Q: What does r²SCAN+rVV10 give for an N-Ga3 dangling bond near the polar GaN/SiO2 interfaces (0.8 Å into the GaN from interface 2, the N face, (000-1), of GaN against SiO2, total charge 0, reaction: N• + H2 → N-H + H) (remark: one path at one site in one model; the reactants have a lower arrangement; not checked against measurements)?
A: The energy of the initial state with respect to the neutral dangling bond plus free H2 is 0.47 eV.

Q: What does ωB97M-V//r²SCAN+rVV10 give for H2O adsorbed on a full inhibitor layer of hexafluoroacetylacetone (enol) (bound by Hhfac + NH2* → C5HO2F6* + NH3; 1.7 per nm²) on a-Si3N4 with an areal density of 4.3 per nm² for NH2 and 4.3 per nm² for NH (lateral cell area: 1.16 nm²) (remark: r2SCAN+rVV10 missed its lab check on layers' densities and losses; one patch of a glass that a learned potential made; the slab has a lower form)?
A: The molecular adsorption energy (negative if bound) is -0.32 eV.

Task: estimate the ωB97M-V/SMD//B3LYP-D4 result for the second transition state in the aqueous oxidation of the Si-Ge bond of Si(GeH3)(OH)2-GeH3 (a cluster model of SiGe) by HO2⁻ (3 further explicit waters, etchant at 1 mol/L, multistep oxidation; at this point: Ge-O forms, Si-Ge breaks, O-O breaks and H transfer).
Answer: Wiberg bond index of the Si–Ge bond to the leaving group 0.56, q_IAO(central Si) 1.35 e and net atomic charge of the leaving Ge from IAO population analysis 0.07 e

Q: What does HSE06 on r²SCAN+rVV10 geometries give for polar orthorhombic (Pca21) Hf0.5Zr0.5O2 with Sr on 3.12% of the cation sites and compensating vacancies on 1.56% of the O sites ((001) film at +1% biaxial strain, one quasi-random Zr16Hf15SrO63 cell) (remark: not checked against measurements)?
A: The calculated energy gap (counting any defect levels) is 5.11 eV.

Q: What does r²SCAN+rVV10 give for the 4H polytype of PrAlO3 (at zero stress) (remark: not checked against measurements; the 4H hexagonal cell's phonons weren't tested)?
A: The energy with the perovskite phase taken as zero is 452.9 meV per formula unit.

Task: estimate the HSE06 on r²SCAN+rVV10 geometries result for a 180° domain wall of (100) orientation in HfO2 in its polar orthorhombic Pca2_1 structure (unflipped tetragonal pattern, half-cell-shifted polar layers, under 0% (a) and +1.5% (b) strain orthogonal to the polar axis) (remark: not checked against measurements).
Answer: domain-wall energy 318.7 mJ/m²

Task: estimate the ωB97M-V//ωB97X-D3(BJ) result for the gas-phase dissociation ZnHPh⁺ → ZnPh⁺ + H (remark: not checked against measurements).
Answer: dissociation energy at 0 K 1.76 eV

Q: What does PBEsol on r²SCAN+rVV10 geometries give for Hf-doped CaTiO3 perovskite (3 Hf replacing Ti per 8 f.u.) (space group P1, single quasi-random configuration, relaxed stress-free cell, referred to pseudocubic axes a ≤ b ≤ c) (remark: this method missed its lab check)?
A: The electronic contribution to the permittivity along a is 5.33, the high-frequency dielectric constant along b is 5.35 and the ε∞ (E ∥ c) is 5.37.

Q: What does B2GP-PLYP-D3(BJ)//ωB97X-D3(BJ) give for the ionizing electron–BCl2(NCO) collision in the gas phase that yields the BCl2 cation, a neutral NCO fragment and 2 free electrons (remark: not checked against measurements)?
A: The 0 K thermochemical threshold energy is 13.06 eV.

Q: What does r²SCAN+rVV10 give for one Ar atom in borosilicate glass with an atomic ratio B:Si = 4:15 (modeled as Si30B8O72) (transition state with closest guest–host pair Ar···O at 2.73 Å, in one cell's bottleneck, bounded by a ring of 8 Si plus 8 O and centred 2.04 Å from the nearest atom of the glass without the guest) (remark: the glass is a bond-switching model)?
A: The rigid-host harmonic ω_max of the guest is 230 cm^-1 and the 2nd highest harmonic frequency from the guest-only partial Hessian is 130 cm^-1.

Task: estimate the DFT-PBEsol result for amorphous solid RuSi (melt-quench model) (remark: a learned potential made the glass).
Answer: mass density (ρm) 7.96 g cm⁻³ and volume change from the Pm-3m crystal with as many atoms (uncertain by 0.5 points or more) 8.9 %

Task: estimate the PBE0-D3(BJ) result for the gas-phase reaction RhCp(CO)(SMe2) → RhCp(CO) + Me2S.
Answer: R(Rh-S_LG) in the reactant, LG = leaving group 2.266 Å, summed Wiberg-Mayer bond order to the departing ligand 0.54, relaxed force constant of the dissociating bond 161 N/m, q_Bader(leaving ligand) in the reactant 0.17 e and electronic bond dissociation energy without fragment relaxation 189 kJ/mol

Task: estimate the DFT-r2SCAN result for an O atom (bonded to 1 In, 1 Ga and 1 Zn; to 1 In, 1 Ga and 2 Zn without the defect; 3.96 Å from the defect) at interstitial H (charge -1; as H on metal; nearest metals Ga at 1.6 Å, Ga at 1.7 Å, Ga at 2.9 Å, Ga at 3.1 Å and Ga at 3.2 Å) in a-InGaZnO (In:Ga:Zn = 1:4:1) (remark: not checked against measurements; a learned potential made the glass; usually not the lowest form at this charge; without the cell's charged background, about 0.2 eV higher per unit of positive charge; with the core hole its sign may differ).
Answer: ΔEB(O 1s, initial state) with respect to the pristine-film O average -0.62 eV and initial-state oxygen 1s core-electron binding energy minus that of the same atom without the defect -0.48 eV

Q: What does ωB97M-V//ωB97X-D3(BJ) give for gaseous Se(SH) (name: (sulfanyl)selenium) (remark: not checked against measurements; a ground state's spin is unsure)?
A: The adiabatic ionization potential is 9.08 eV.

Task: estimate the ωB97M-V/SMD//B3LYP-D4 result for the second transition state in the aqueous cleavage of the Ti-N bond of Ti(OH)3-NH2 (a cluster model of the oxidised surface of a nitride of Ti) by H3PO4 (3 further explicit waters, etchant at 1 mol/L, a path on which the metal first binds the new group; at this point: Ti-O forms).
Answer: Wiberg bond index of the Ti–N bond to the leaving group 0.40, q_IAO(central Ti) 1.51 e, net atomic charge of the leaving N from IAO population analysis -0.78 e and Wiberg bond order (WBO) of the forming titanium–oxygen bond 0.07

Task: estimate the RPBE result for an isolated Co adatom on Co(0001) with 0.25 ML of Al substituted into the surface layer (remark: the added element's arrangement is assumed).
Answer: adatom–Co bond length (shortest) at the most stable site 2.28 Å, height h at the preferred adsorption site, above the top atom of the clean surface 1.42 Å, Bader charge at the preferred adsorption site 0.04 e and absolute Hirshfeld spin moment of the adatom at its most stable site 2.17 Bohr magnetons

Task: estimate the r²SCAN+rVV10 result for ZrO2:Y,F (P21/c monoclinic) with 12.5% cation-site Y and 6.25% anion-site F (fully relaxed Zr28Y4O60F4 supercell, one special quasi-random structure).
Answer: effective number of nearest neighbors of Y 6.8, average bond distance of Y to its bonded neighbors 2.255 Å, effective number of nearest neighbors of Zr 6.7, average bond distance of Zr to its bonded neighbors 2.143 Å, effective number of nearest neighbors of O 3.4 and average bond distance of O to its bonded neighbors 2.151 Å

Task: estimate the ωB97M-V//ωB97X-D3(BJ) result for the gas-phase dissociative electron attachment e⁻ + AlHEt → AlEt + H⁻ (remark: not checked against measurements).
Answer: 0 K thermochemical threshold energy 1.12 eV

Task: estimate the r²SCAN-D4//ωB97X-D3(BJ) result for the formation of the WO2I⁺/I⁻ ion pair in electron collisions with free WO2I2 molecules (remark: not checked against measurements).
Answer: 0 K thermochemical threshold energy 9.36 eV

Task: estimate the scalar-relativistic CCSD(T) result for an isolated pair of neutral Sc and Bi atoms (lowest electronic state found, relative to the separate atoms) (remark: not checked against measurements; lacks spin-orbit coupling, which matters here).
Answer: energy relative to the separated atoms at R = 1.8 Å 8.687 eV, energy relative to the separated atoms at R = 2 Å 2.712 eV, energy relative to the separated atoms at R = 2.2 Å -0.106 eV and energy relative to the separated atoms at R = 2.4 Å -1.202 eV

Task: estimate the HISS result for a Rh interstitial in 4H-SiC in P63mc (total spin moment of 2 μB in the +1 charge state and 1 μB in the 0 charge state, with a metastable structure in the +1 charge state) (remark: such values missed their lab check).
Answer: vertical PL energy, conduction band electron captured by the defect at q = +1 1.73 eV, E_opt (vertical), electron photoionization to the conduction band from charge 0 3.05 eV, photon energy of vertical emission on hole capture at charge 0, if radiative 0.63 eV and optical ionization energy (vertical) for hole detrapping from charge +1 1.95 eV

Task: estimate the r²SCAN-D4//ωB97X-D3(BJ) result for the gas-phase formation of Zn(C2H5)I and C2H6 from Zn(C2H5)2 and HI by protonolysis.
Answer: 298 K reaction enthalpy -189.6 kJ/mol

Task: estimate the transition-state theory on optB88-vdW//r²SCAN+rVV10 result for the reaction SiH3Cl → SiH3* + Cl* on clean p(2×2)-reconstructed Ge(100) surface with asymmetric dimers (lateral cell area 1.28 nm², under 10 Pa of gas) (remark: r2SCAN+rVV10 missed its lab check on sticking probabilities; a lower path may exist).
Answer: Arrhenius activation energy referenced to the adsorbed state at 250 °C 0.35 eV, log10[k(250 °C)/s⁻¹] for the adsorbed precursor state reacting 8.0, log10 of the rate constant of the reverse reaction in s⁻¹ at 250 °C 1.4 and log10 of the forward rate per site in s⁻¹ at 250 °C, ignoring the reverse reaction 0.9

Task: estimate the rev-vdW-DF2 result for CCHCCHCO on Ir(111) (remark: this method missed its lab check).
Answer: reaction energy to form it from the gases CH4, H2O and H2 5.49 eV

Q: What does r²SCAN+rVV10 give for monoclinic Hf0.5Zr0.5O2 (P21/c) missing 1.56% of its O atoms, with the resulting vacancies uncompensated (on a (001) polar-phase template at +2% epitaxial strain, in its own energetically favored orientation, one Hf16Zr16O63 quasirandom configuration)?
A: The mean Bader net atomic charge on hafnium is 2.72 e, the mean Bader net atomic charge on zirconium is 2.61 e and the mean Bader net atomic charge on oxygen is -1.35 e.

Task: estimate the transition-state theory on r²SCAN+rVV10 result for the reaction Ru(tmm)(CO)3 → Ru(tmm)(CO)2* + CO* (Ru(tmm)(CO)3 = tricarbonyl(trimethylenemethane)ruthenium) at a full inhibitor layer of aniline (bound by aniline → C6H6N* + ½ H2; 4.5 per nm²), less one molecule per cell, on clean TiN(100) (lateral cell area 1.78 nm², under 10 Pa of gas) (remark: not checked against measurements; from a constrained structure, not a true saddle; the product can fall back, so it assumes a further step that takes 1 s; with estimated vibrations).
Answer: base-10 logarithm of the per-site net rate in s⁻¹ at 150 °C, assuming no competing reactions -14.8, base-10 logarithm of the per-site net rate in s⁻¹ at 250 °C, assuming no competing reactions -14.6 and base-10 logarithm of the per-site net rate in s⁻¹ at 350 °C, assuming no competing reactions -14.4

Q: What does PBEsol at r²SCAN's lattice give for a pair made of Y at the Al position and a H interstitial in corundum (Al2O3) (charge +1, C1 symmetry, local vibrational mode: the highest of 3, mainly a stretch of O-H) (remark: rough, as the stretch pulls hard on its neighbours)?
A: The harmonic wavenumber ν̃ is 2946 cm^-1.

Task: estimate the HSE06 ΔSCF on r²SCAN+rVV10 geometries result for a C atom (in a molecule with no bond to the surface; bonded to 3 H and O; one of 3 alike) of intact adsorbed Si(nPr)(OMe)3 on amorphous SiO2 with a surface OH density of 4.1 nm⁻² (adsorbate coverage of 0.69 per nm²) (remark: not checked against measurements; one small patch, and a learned potential made the glass; the surface is metastable, as it has a lower form).
Answer: core-level C 1s binding-energy shift (relative to C bonded to 3 H and O in gaseous Si(nPr)(OMe)3) -0.16 eV

Task: estimate the HSE06 on r²SCAN geometries result for an O atom (bonded to 3 In and 2 Zn; to 2 In and 2 Zn without the defect; 2.93 Å from the defect) at an O vacancy (charge 0; the missing O was bonded to 1 In and 3 Zn; nearest metals Zn at 1.4 Å, Zn at 1.8 Å, In at 2.0 Å, Zn at 2.5 Å and Zn at 3.1 Å) in amorphous In-Zn mixed oxide with a molar In-to-Zn ratio of 1:3 (remark: such values missed their lab check; a learned potential made the glass; the structure isn't a minimum in HSE06).
Answer: oxygen-17 quadrupolar coupling C_Q 2.04 MHz

Task: estimate the PBEsol ΔSCF on r²SCAN+rVV10 geometries result for a C atom (bonded to 2 N, and to Ru of the surface) of intact adsorbed 1,3-dimethylimidazol-2-ylidene on Ru(0001) slab with H adatoms in threefold fcc sites at full monolayer coverage (adsorbate coverage of 0.99 per nm²) (remark: its lab check passed, but had no case like this; at best metastable, as a reacted form is lower).
Answer: C 1s core-level binding energy (CLBE, Fermi-level reference, aligned to one measured peak) 286.10 eV

Task: estimate the CCSD(T)//ωB97X-D3(BJ) result for the gas-phase dissociation Ni(CO)2(PH3) → Ni(CO)2 + PH3 (remark: not checked against measurements; some of this molecule's thresholds have a large triples correction).
Answer: bond dissociation energy D_0 1.22 eV

Task: estimate the HISS result for interstitial H in amorphous Ga-Zn oxide (Ga:Zn = 5:1) (174-atom sample no. 5) (remark: a learned potential made the glass; the activation energy is too high, to judge by measurements).
Answer: percolation barrier for migration, referenced to the deepest site, charge +1 1.34 eV